DFT results

Ca₃NbSn₂O₉ (P3̄m1) by PBEsol (remark: without LO-TO splitting) -> highest Γ-point phonon frequency 817 cm-1
Sr₂IrCd (Cm), +2.25% (001) biaxial strain, out-of-plane dimension fixed by MACE-MPA-0 (machine-learned potential) -> lowest zone-center optical phonon frequency (negative if imaginary) 68.57 cm-1
Hf2S3Se (C2/m) by r2SCAN+D3(BJ) -> lowest zone-center optical phonon frequency (negative if imaginary) 43.38 cm-1
NaSr₂InI₂Br₄ (P1), at 1 gigapascals by BEEF-vdW -> cell volume per atom 39.3 A^3/atom
W4Cu (I4/mmm) by BEEF-vdW -> DOS near EF (about ±0.2 eV) 0.871 states/eV per atom
ScTiP2 (I41/amd) by PET-OMAD-S (machine-learned potential) -> G_VRH 68.23 GPa, Hill-averaged Young's modulus 171.1 GPa, C11 292.5 GPa, C12 28.10 GPa, C13 27.94 GPa, C33 289.7 GPa
Hf4ZrS9Te (P3m1), -1.5% uniaxial strain along [11-20] by optB88-vdW -> cell volume per atom 22.6 A^3/atom
SnGeO4 (I-4m2) by r2SCAN -> lowest zone-center optical phonon frequency (negative if imaginary) 151.1 cm-1, mean phonon thermal conductivity κph at a temperature of 300 K 14.25 W/m·K, 300 K lattice thermal conductivity (LTC) transverse to the c axis 15.22 W/m·K, c-axis component of the lattice thermal conductivity tensor at room temperature 12.32 W/m·K, mean κ_lat of the monoisotopic crystal at room temperature 14.47 W/m·K
Sr₂Al₂O₅ (C2/m) by PBEsol -> theoretical minimum direct band gap 4.013 eV
ordered Ti₂Mg₀.₇₅Cd₀.₂₅ (C2/m) by PET-MAD-S 1.6 (machine-learned potential) -> G_VRH 34.11 GPa, Hill-averaged Young's modulus 89.49 GPa, highest zone-center phonon frequency of the computed cell 323.4 cm-1, mixing enthalpy with respect to I4/mmm Ti₂Mg and I4/mmm Ti₂Cd -15.56 meV per atom, Poisson's ratio from the Hill-averaged bulk and shear moduli 0.312, longitudinal sound speed in the polycrystalline material 5.434 km s⁻¹
MgPd₂As (Fm3̄m) by HSE06 -> theoretical Eg 0.00 eV
AgInSe2 (R-3m) by RPA@r2SCAN -> formation energy -0.44 eV per atom [measured: AgInSe2 (I-42d): formation enthalpy -241.8 kJ/mol]
YTi₂ (R3̄m) by MACE-MPA-0 (machine-learned potential) (remark: without LO-TO splitting) -> highest Γ-point phonon frequency 252 cm-1
TiWSi (Pnma) by r2SCAN (remark: without LO-TO splitting) -> highest Γ-point phonon frequency 460 cm-1
NaK₂OCl (P4/mbm) by LDA -> cell volume per atom 22.3 A^3/atom
CaMoAsO6 (P312) by vdW-DF2 -> theoretical Eg 0.00 eV